compound & symmetry & system & theory & remark & surface energy γ [J/m^2] \\
\hline
wurtzite CdS & P63mc & (10-10) surface, 7.3 Å film & GGA-PBE & - & 0.31 \\
strontium zirconium titanium oxide (Sr$_{2}$ZrTiO$_{6}$) & I4/m & (1 0 0)-oriented surface, t$_{film}$ = 5.6 Å & GGA-PBE & doubtful: it includes the strain energy of another functional's geometry & 0.88 \\
pyrite palladium diselenide & - & (0 0 1)-oriented surface, t$_{film}$ = 9.3 Å & PET-OMat-S (machine-learned potential) & - & 0.21 \\
nickel monosilicide & Pmmn & (0 1 0)-oriented surface, t$_{film}$ = 6.5 Å & GGA-PBEsol & - & 1.93 \\
scandium aluminum nitride (ScAlN$_{2}$) & R$\bar{3}$m & (10$\bar{1}$0)-oriented surface, t$_{film}$ = 3.5 Å & GGA-PBEsol & - & 2.37 \\
titanium gallium antimonide (TiGaSb) & Fdd2 & (1 0 0)-oriented surface, t$_{film}$ = 5.3 Å & PET-OMat-S (machine-learned potential) & - & 0.61 \\
hexagonal Pd2Ge & P-62m & (10-10) surface, 11.5 Å film & SevenNet-l3i5 (machine-learned potential) & - & 0.98 \\
LaNi2Ge2 & I4/mmm & (100) surface, 6.2 Å film & r²SCAN & - & 1.41 \\